Calculated properties

At the r²SCAN level, Ba3WN4 (space group Pbca) shows a bulk modulus of 49 GPa.

At the r2SCAN+rVV10 level, zinc telluride shows a bulk modulus of 52 GPa. Experiment gives it a bulk modulus of 51 GPa (cubic ZnS type, mean cation polyhedral modulus, equals crystal's by symmetry).

According to r²SCAN, cubic Ca4Os6O19 (space group I23, No. 197) has a bulk modulus of 136 GPa.

At the GGA-PBEsol level, Ni2SbTe (space group P-6m2) shows a bulk modulus of 123 GPa.